Simulation summary

PBEsol predicts that a 2D form of SnSSe (biaxial in-plane strain ε = -1.2%) has a computed smallest direct gap of 1.352 eV. HSE06@PBE predicts that AlIn2N3 [#156] (under biaxial strain of -2% in the (0001) plane) has a computed smallest direct gap of 1.165 eV. PBE predicts that Sr3ZrTi2O9 [P4/mmm] (+2% biaxial strain in the (110) plane) has a computed smallest direct gap of 1.970 eV. HSE06+D3(BJ) gives ordered AlP0.25As0.75 [#215] a computed smallest direct gap of 2.034 eV.